Within r2SCAN+rVV10, the band of the O-H stretch of hydrogen-bonded OH bonded to La and Si (the lower in wavenumber of 2 such; one mode per cell) at the reacting site before the step La-O-H* + Hf(NMe2)4 → La-O-Hf(NMe2)3* + HNMe2 (earlier: LaCp3 binds at O-H and loses Cp as CpH, then H2O replaces the grafted group's Cp with OH, releasing CpH (twice)) on SiO₂(101) (α-cristobalite, 4.9 single silanols/nm²) (1.6 nm² supercell) (remark: other bonds also changed, which the equation doesn't show) is found to have an avg. bond length (stretching bonds) of 1.006 Å, a Cartesian IFC between the bonded atoms in the bond direction of 31.3 eV/Å² and a HB length (H...O) of 1.68 Å.
The band of the antisymmetric N-H stretch of hydrogen-bonded NH2 bonded to Si (one mode per cell) at the reacting site after the step N-H* + HfCl4 → N-HfCl3* + HCl on (101̄0)-oriented β-Si₃N₄ with 4.5 NH₂ and 4.5 NH surface species per nm² (1.3 nm² supercell) was studied in PBEsol (remark: the product may have lower forms), where its avg. bond length (stretching bonds) equals 1.028 Å.
Within PBEsol, the band of the symmetric Ru-N stretch of NH2 bonded to two Ru (one mode per cell) at the reacting site before the step NH2* → NH* + H* (earlier: NH2 is adsorbed alone) on clean Ru(0001) (1.0 nm² supercell) is found to have an avg. bond length (stretching bonds) of 2.091 Å.